Calculated properties

| compound | theory | Pt-I distance (new bond in the first product) [Å] | Pt-I Mayer bond order (new bond in the first product) | Hirshfeld charge on the Pt in the first product [e] | H-C distance (new bond in the second product) [Å] | H-C Mayer bond order (new bond in the second product) |
|---|---|---|---|---|---|---|
| the gas-phase protolysis Pt(MeCp)(CH3)2I + HI → Pt(MeCp)(CH3)I2 + CH4 | ωB97X-D3(BJ) | 2.58 | 0.82 | 0.41 | 1.10 | 1.00 |